DFT results

crystal; symmetry; case; functional; remark; γ_surf [J m⁻²]
ZnHf2N(041) surface; Cmcm; -; DFT (r2SCAN); -; 2.07
PbO(101) surface; I41/a; -; DFT (r2SCAN); -; 0.29
Zr7Ni4As8; Pm; (10-2) surface, no spin; DFT (r2SCAN); -; 1.18
KNb3Mo2O14; R-3m; (0001) surface; DFT (r2SCAN); -; 0.26
Gd2Pd2O7; Fd-3m; (111) surface; DFT (r2SCAN); may be polar; 1.47
Ag2PbBeS4; I-4; (211) surface; r²SCAN+rVV10; may be polar; 0.59
AuNi3N(130) surface; Cmcm; NSP calculation; DFT (r2SCAN); -; 1.25
BaMg2Al2N4; P4/m; (110) surface, another cut; DFT (r2SCAN); -; 1.73